| Formula | Symmetry | Functional | C44 [GPa] | Poisson's ratio (Voigt–Reuss–Hill average) | Isotropic aggregate V_P [km s⁻¹] | v_t (polycrystal) [km s⁻¹] | Debye temperature (elastic) [K] |
|---|---|---|---|---|---|---|---|
| TiSiO4 | P-421m | MACE-MPA-0 (machine-learned potential) | 158.9 | 0.247 | 10.36 | 6.008 | 946.9 |
| Mg3P2 | P-3m1, trigonal | PET-OMat-S+D3(BJ) (machine-learned potential) | 37.51 | 0.289 | 6.864 | 3.741 | 467.8 |